First-principles data

DFT-HSE06 predicts that the Zr(Al)–N(i) center in AlN (charge -1, spin 1/2, about C1 symmetry, nucleus: N with 4 Al at 1.82 to 1.96 Å, 4.5 Å from the atom with the most spin) (remark: this charge is never the stable one) has a spin-up minus spin-down p occupation in the atom's PAW sphere of 0.039 electrons.